* Li2FeP4O12 (Pmna), element: Li: HSE06 mean Li–host binding energy 5.08 eV, average voltage for full Li extraction 5.08 V, (V_filled − V_empty)/V_empty for Li insertion 13.1 %, energy above competing phases after complete Li removal 131 meV/atom, computed band gap after complete Li removal 0.73 eV